1. K3NpSi2O8 in C2/m: r2SCAN nearest neighbours (Si–O) 1.58 Å, nearest neighbours (Np–O) 2.08 Å, nearest neighbours (K–O) 2.59 Å